- gas-phase reaction Nb(NtBu)(OtBu)3 → Nb(NtBu)(OH)(OtBu)2 + Me2C=CH2: ωB97M(2)//PBE0-D3(BJ) (remark: not checked against measurements) ΔH(298 K) of reaction 82.4 kJ/mol